DFT results

| Formula | System | Method | Remark | Energy relative to the start at s = 0.04 Å [meV per 8-atom cell] | Energy relative to the start at s = 0.07 Å [meV per 8-atom cell] | Energy relative to the start at s = 0.12 Å [meV per 8-atom cell] | Energy relative to the start at s = 0.18 Å [meV per 8-atom cell] | Energy relative to the start at s = 0.23 Å [meV per 8-atom cell] |
|---|---|---|---|---|---|---|---|---|
| NbOI2-structured NbOI2 in the monolayer limit | at -2% strain along the halogen-bridged axis with the other axis held, uniform polarization reversal at fixed lattice, s is the path length over all atoms | r2SCAN+rVV10 | not checked against measurements | 1.9 | 6.8 | 11.9 | 6.5 | 3.7 |